Ni4LuP2 (P42/mnm) by GGA-PBE -> density 8.80 g/cm³, cohesive energy Ec 5.14 eV/atom, N(EF) 0.71 per eV per atom